Computed values

We ran r2SCAN ΔSCF on HSE06 geometries on a Hf atom (bonded to 5 O at 1.87 to 2.10 Å; 3.6 Å from the defect's centre; 4.0 Å into the amorphous HfO2 from the SiO2/HfO2 interface nearest the channel's lower face) at interstitial H (charge +1; 2.4 Å into the amorphous HfO2 from the SiO2/HfO2 interface nearest the channel's lower face) in a stack of HfO$_2$/SiO$_2$/Si(110) (remark: atoms' shifts narrowly missed their lab check; one small model of the interface; without the defect, a final state kept from drawing electrons into an empty level; a final state kept from drawing electrons into an empty level; the frozen core made Hf's shifts 21% too large in test molecules) and found that its Hf 4f core-level shift (CLS) referenced to the same atom in the defect-free cell is 0.06 eV.
When Ge on La's site in hexagonal La2O3 [P-3m1] (net spin 1 μB at charge 0 and 0 μB at charge -1, in a metastable form at charge -1) is calculated with DD-r2SCAN (remark: one charge is never the lowest (negative U); such values missed their lab check), the vertical emission energy for recombination of a conduction band electron with the defect in charge state 0 is 0.74 eV and the vertical optical ionization energy, electron to the conduction band, initial charge state -1 is 4.36 eV.
We ran PBEsol on HSE06 geometries on a strontium–fluorine defect pair (Sr$_{\mathrm{Hf}}$–F$_{\mathrm{O}}$) in ordered Hf$_{0.5}$Zr$_{0.5}$O$_2$ [Pc] (polar orthorhombic phase, Hf and Zr in alternate (001) planes, charge 0, spin 1/2, on the O site with 2 Hf and 1 Zr at a mean 2.11 Å, about C1 symmetry, nucleus: Sr with 1 F at 2.25 Å and 7 O at 2.31 to 3.13 Å, part of the defect, 4.67 Å from the atom with the most spin) (remark: this charge is never the stable one; the defect's images may have set the spin's place; the isotropic part lacks core polarization) and found that its isotropic hyperfine interaction constant A$_{iso}$ for ⁸⁷Sr is -2.64 MHz and its ⁸⁷Sr anisotropic hyperfine coupling b (A∥ = a + 2b) is -2.85 MHz.
When a gain peak (mostly the antisymmetric N-C stretch of CH3 bonded to N; the lower in wavenumber of 2 such) in the infrared difference spectrum (after less before, reacting groups only, field normal to the surface, 20 cm-1 line width) of the step O-H* + HfCp(NMe2)3 → O-Hf(NMe2)3* + CpH on α-cristobalite SiO$_2$(101) surface with 4.9 single silanol groups per nm² (1.6 nm² cell) is calculated with r2SCAN+rVV10 (remark: not checked against measurements; the product may have lower forms), the IR intensity gain per cell, expressed as a single line of equal peak height is 12 km/mol.
We ran r2SCAN on r2SCAN+rVV10 geometries on a C atom (in CO; bonded to O, and to 4 Cu of the surface) of reacted Mo(CO)6 (split into C5MoO5 (on Cu) and CO (on Cu)) on adsorbate-free Cu (100) facet (coverage 0.99 per nm²) (remark: other products may be lower) and found that its ground-state q$_{Bader}$(C) is 0.58 e, its QTAIM charge of C in the presence of the core hole, including the hole's charge is -0.12 e and its Bader electron gain ΔN of the adsorbate in response to core ionization (overestimates the transferred charge) is 1.19.
When m-Hf$_{0.5}$Zr$_{0.5}$O$_2$ (space group P21/c) with substitutional Sc at 6.25% of cation sites and H at 3.12% of anion sites (stress-free, one quasi-random Hf15Zr15Sc2O62H2 cell) is calculated with r2SCAN+rVV10 (remark: not checked against measurements), the energy relative to the polar orthorhombic Pca2_1 phase is -43.4 meV per formula unit.
We ran r2SCAN on HSE06 geometries on an yttrium–nitrogen defect pair (Y$_{\mathrm{Ge}}$–N$_{\mathrm{O}}$) in alpha-quartz GeO$_2$ [P3$_1$21] (charge 0, spin 1, about C1 symmetry, nucleus: Ge with 3 O at 1.74 Å and 1 N at 1.87 Å, 1.87 Å from the atom with the most spin) (remark: the isotropic part lacks core polarization) and found that its isotropic ⁷³Ge hyperfine constant is 23.1 MHz and its ⁷³Ge dipolar hyperfine constant T (A∥ = a$_{iso}$ + 2T) is 0.71 MHz.
When an O atom (bonded to 2 Al at 1.74 to 1.78 Å with an angle of 121°; 2.4 Å from the defect's centre; 0.4 Å into the amorphous In3GaZn2O8 from the interface) at C on O's site with added H (charge +5; 0.7 Å into the amorphous In3GaZn2O8 from the interface) in a stack of a-Al$_2$O$_3$-coated a-In$_3$GaZn$_2$O$_8$ is calculated with r2SCAN ΔSCF on HSE06 geometries (remark: atoms' shifts narrowly missed their lab check; one small model of the interface; includes a wider rearrangement of the stack; an unsure alignment; atoms move off their sites), the ΔBE(O 1s) vs. the interior mean of defect-free amorphous In$_3$GaZn$_2$O$_8$ is 0.09 eV.
We ran r2SCAN+rVV10 on one Ne atom in amorphous GeSe2 (remark: not checked against measurements; a learned potential made the glass; in some cells the top is approximate, as no saddle converged) and found that its median percolation barrier for permeation through 5 glass cells, each measured from the free gas is 0.31 eV, its ZPVE-corrected permeation energy barrier (top of the easiest percolation path through the glass, free gas taken as zero, median over 5 cells) is 0.34 eV, its median of E$_{TS}$ − E$_{min}$ for diffusion over 5 cells (TS: highest point of the easiest path through the glass, min: lowest-energy site) is 0.44 eV and its zero-point-corrected migration barrier (maximum along the most favorable pathway through the glass, referenced to the deepest site, median of 5 simulation cells) is 0.45 eV.
When the reaction N-H* + InCp → N-In* + CpH (first ligand exchange) on β-Si$_3$N$_4$(0001) (NH$_2$: 6.0/nm², NH: 6.0/nm²) (1.50 nm² cell) is calculated with HSE06-D3(BJ)//r2SCAN+rVV10 with a ωB97M-V cluster correction (remark: not checked against measurements), the E(pre-reaction complex) − E(surface) − E(gas-phase reactant) is -0.51 eV, the E(separated products) − E(separated reactants) is 0.77 eV, the energy of reaction with all products still adsorbed, relative to the isolated reactants is 0.31 eV and the energy required to desorb the gaseous product is 0.46 eV.
When an unsupported (001) nanosheet comprising 6 cationic layers of orthorhombic Pca21-ZrO$_2$ (polar axis c, 1×2 cell, with 2 × (OH⁻ added on the positive face and H⁺ added on the negative face), doped with 2 Sm for Zr and 1 O vacancy per 53 Å² cell, dopants in the outermost cation layer at the polarization's negative face) is calculated with r2SCAN on r2SCAN+rVV10 geometries (remark: not checked against measurements; sensitive to the arrangement of H), the doping-induced change in the vacuum level difference (positive polar surface minus negative polar surface) is -0.07 eV.
When the reaction SiH$_3$N(CH$_3$)$_2$* → N(CH$_3$)$_2$* + SiH$_3$* on Si-terminated tetragonal WSi$_2$(112) precovered with 18.5 W per nm² (1.24 nm² cell) is calculated with rev-vdW-DF2 (remark: this method missed its lab check on clean surfaces' barriers; the barrier may be too high, as the path starts above the reactants' lowest state; the layer is metastable; it binds differently on the clean surface; further bonds break past the saddle), the transition-state energy relative to that on the clean surface, both referenced to the gas phase is -2.28 eV.
When an In atom (bonded to 5 O; 3.63 Å from the defect) at interstitial H (charge -1; as a hydroxyl; nearest metals In at 2.6 Å, Zn at 2.6 Å, Zn at 2.6 Å, In at 2.7 Å and In at 2.8 Å) in a-InGaZnO (In:Ga:Zn = 2:1:2) is calculated with DFT (r2SCAN) (remark: such values missed their lab check, which had only other elements; a learned potential made the glass; it may ionize in a larger cell; metals trap two of the electrons, and in HSE06 such forms are almost never as stable as charge +1), the ¹¹⁵In NMR quadrupolar coupling parameter C_Q is 175 MHz and the EFG asymmetry parameter η is 0.83.
When decomposition of Al(Me-amd)(C$_2$H$_5$)* to Al(C$_2$H$_5$)* + Me-amd* on the Al-terminated (100) face of NiAl (Me-amd: N,N'-dimethylacetamidinate) is calculated with rev-vdW-DF2 (remark: this method missed its lab check), the activation barrier relative to the adsorbed reactant is 0.80 eV.
When diffusion of the F interstitial or interstitialcy along the (11-21) twin boundary in WC-type TaN is calculated with RPBE (remark: not checked against measurements), the activation energy for migration along [1$\bar{1}$00] is 1.79 eV, the activation energy for migration along [11$\bar{2}$$\bar{6}$] is 1.89 eV, the lowest-direction migration energy relative to bulk is -1.57 eV and the migration barrier in the easiest direction minus the bulk's, plus the segregation energy is -2.92 eV.
When the gas-phase protolysis Ta(CH3)3Cl2 + PH3 → Ta(CH3)3(PH2)Cl + HCl is calculated with ωB97M-V//ωB97X-D3(BJ) (remark: this method missed its lab check on transition metals' reaction enthalpies), the reaction enthalpy ΔH$_r$ (298 K) is 144.3 kJ/mol, the reaction free energy ΔG at 100 °C and 1 bar is 142.4 kJ/mol, the reaction free energy ΔG at 200 °C and 1 bar is 141.0 kJ/mol, the reaction free energy ΔG at 300 °C and 1 bar is 139.2 kJ/mol and the reaction free energy ΔG at 400 °C and 1 bar is 137.3 kJ/mol.
We ran r2SCAN+rVV10 on the reaction O-H* + O-Ti(OMe)3* → (O)2Ti(OMe)2* + MeOH (later ligand exchange; following O-H* + Ti(OMe)4 → O-Ti(OMe)3* + MeOH; the grafted Ti is bonded to one O and one OH of the surface) on hydroxylated anatase TiO$_2$(001) with 4.7×10¹⁴ cm⁻² terminal OH groups (1.28 nm² cell) (remark: not checked against measurements; may be largely strain; other bonds change too) and found that its energy of reaction to the separated products is 1.16 eV and its ΔE$_{des}$ of the gaseous product is 0.53 eV.
When the first transition state in the aqueous cleavage of the In-N bond of In(NH2)2(NH3)-NHIn(NH2)2(NH3) (a cluster model of InN) by H2O2 (keeping its O-O bond) (3 further explicit waters, etchant at 1 mol/L, a path on which the metal first binds the new group; at this point: In-O forms) is calculated with B3LYP-D4/C-PCM, the In–N distance to the leaving group is 2.174 Å, the magnitude of the imaginary wavenumber is 99 cm-1, the In···O distance for the bond being formed is 2.876 Å and the forming bond–leaving group bond angle is 76 deg.
When an interstitial metal impurity, Sn, in hydrogenated amorphous Si with 10 at.% H (mean over cells' lowest sites) is calculated with HSE06 on r2SCAN geometries (remark: not checked against measurements; a learned potential made the glass; a charge between them is left out, as it didn't stay on the guest), the (2+/0) charge transition level above the VBM is 0.43 eV.
We ran PBE0-D3(BJ)//ωB97X-D3(BJ) on gas-phase negative ion formation via e⁻ + ZrCl$_3$(NiPr$_2$) → ZrCl$_2$(NiPr$_2$)⁻ + Cl (remark: not checked against measurements) and found that its reaction threshold energy from thermochemistry at 0 K is 4.42 eV.
We ran harmonic transition-state theory on rev-vdW-DF2 on the reaction Mo(PF3)6* → Mo(PF3)5* + PF3* on Mo(110) precovered with 4.6 H per nm² (1.75 nm² cell) (remark: this method missed its lab check on clean surfaces' barriers; a ligand is bound by another atom than usual; only an estimate, as no saddle converged; may be too fast, as any rise to the separated fragments isn't counted) and found that its log10(k$_f$/s⁻¹) at 200 °C is 9.1, its log10(k$_f$/s⁻¹) at 300 °C is 9.6 and its log10(k$_f$/s⁻¹) at 400 °C is 9.9.
We ran DFT (r2SCAN) on Mg on Sc's site in ScAl [Pm-3m] and found that its Bader charge on Mg is 1.53 e, its μ(Mg) is 0 μ_B, its defect relaxation volume is -1.4 Å3, its minimum Mg-Al distance is 2.91 Å and its minimum Mg-Sc distance is 3.33 Å.
When dissociation of adsorbed SiH$_3$CH$_3$ into SiH$_2$CH$_3$* and H* on Si-terminated NbSi$_2$(10$\bar{1}$2) bearing 7.8 CH$_3$O per nm² (1.53 nm² cell) is calculated with RPBE//rev-vdW-DF2 (remark: the surface itself rearranges; an adsorbed state may be short-lived; the layer rearranges into a higher form than its reference, and a lower one may exist; the barrier may be far too high, as the top wasn't joined to the reactant; no saddle, as the path falls straight to the products; the reactant is unbound in this method, so this means little), the top of the proposed energy profile, referenced to the adsorbed reactant is 2.13 eV.
We ran PBEsol on r2SCAN geometries on one impact of a neutral 50 eV Ar atom on bare (100) face of Si with tilted dimers in p(2×2) periodicity (incident at 55° from the normal, on a line that passes 1.52 Å from Si 0.7 Å below the top and 1.34 Å from Si 1.4 Å below the top, slab at 0 K) (remark: not checked against measurements; not converged with the k-mesh; one trajectory, not a mean) and found that its ΔE from the pre-impact slab and free projectile to the relaxed slab and everything that left it, at rest is 6.36 eV.
When B on Si's site next to Ge on Si's site in 4H-SiC [P63mc] (4H polytype, charge 0, spin 1/2, on the hexagonal site of Si and the hexagonal site of Si, about C1 symmetry, nucleus: Ge with 4 C at 1.96 to 1.98 Å, part of the defect, 3.66 Å from the atom with the most spin) is calculated with r2SCAN on HSE06 geometries, the nuclear quadrupole coupling constant C$_Q$ of ⁷³Ge is -4.64 MHz and the Voronoi spin population of the atom is 0.000 electrons.
We ran optB88-vdW//rev-vdW-DF2 on SiHCl$_3$* → SiHCl$_2$* + Cl* on Si-terminated C54-TiSi$_2$(111) with 13.2 F/nm² preadsorbed (1.36 nm² cell) (remark: the same calculation in rev-vdW-DF2 missed its lab check on clean surfaces' barriers; the surface itself rearranges; the layer rearranges into a lower form than its reference; counts from the reactant's rearranged layer; the search may have missed a lower arrangement of the layer; may include a further rebuilding of the surface; the layer is metastable; further bonds break past the saddle) and found that its activation barrier relative to the adsorbed reactant is 2.65 eV.
We ran DFT (r2SCAN) on a vacancy–oxygen defect pair (V$_{\mathrm{Mo}}$–O$_{\mathrm{S}}$) in 2H-MoS$_2$ [P6$_3$/mmc] (2H polytype, at the measured lattice, charge -2, C1 symmetry, atom: the defect's O, with 2 Mo as neighbours) (remark: the structure may be metastable in r2SCAN) and found that its ∠(Mo–O–Mo) is 98 deg.
We ran HSE06 ΔSCF on r2SCAN+rVV10 geometries on an F atom (in F3S, which has no bond to the surface; bonded to S; F-S 1.53 Å) of reacted SF6 (split into F3S (with no bond to the surface) and 3 × F (on Ga)) on clean GaAs(110) slab (coverage 0.74 per nm²) (remark: not checked against measurements; other products may be lower; less sure, as electrons probably drifted into a level that the hole pulls down; a charge-transfer final state, so the main line may lie higher) and found that its F 1s core-level shift (CLS) from the line of F bound to S in gas-phase SF$_6$ is -1.27 eV.
When a titanium–phosphorus defect pair (Ti$_{\mathrm{Hf}}$–P$_{\mathrm{Si}}$) in HfSiO$_4$ [I4$_1$/amd] (charge 0, spin 1/2, about C2v symmetry, nucleus: Ti with 8 O at 2.08 to 2.63 Å, part of the defect and with the most spin) is calculated with PBEsol on HSE06 geometries (remark: transition-metal guests' couplings missed their lab check; much of the isotropic part may be the PAW potential's error; the orbital term is left out, and may be large), the isotropic hyperfine parameter a for ⁴⁷Ti is 40.4 MHz.
We ran ωB97M-V without VV10//ωB97X-D3(BJ) on gaseous Zr(NCO)(NMe2)3 (name: tris(dimethylamido)(isocyanato)zirconium) and found that its μ$_{tot}$ is 4.50 D.
When HCHO on ruthenium(0001) with a Me-amd precoverage of 3.1 per nm² (1.59 nm² cell, Me-amd: N,N'-dimethylacetamidinate) is calculated with RPBE//rev-vdW-DF2 (remark: the same calculation in rev-vdW-DF2 missed its lab check on clean surfaces; the clean surface's cell may differ in width), the change in adsorbate binding energy from the clean surface (positive = weakened, negative = strengthened) is 0.54 eV.
When an O atom (bonded to 3 Ga; 2.22 Å from the defect) at an O vacancy (charge 0; the missing O was bonded to 2 Ga and 1 Zn; nearest metals Ga at 1.4 Å, Zn at 1.9 Å, Ga at 2.0 Å, Ga at 3.3 Å and Ga at 3.4 Å) in amorphous Ga-Zn mixed oxide with a molar Ga-to-Zn ratio of 1:1 is calculated with LAK on r2SCAN geometries (remark: such values missed their lab check; a learned potential made the glass), the ¹⁷O quadrupole coupling C_Q (eQV_zz/h) is 5.99 MHz.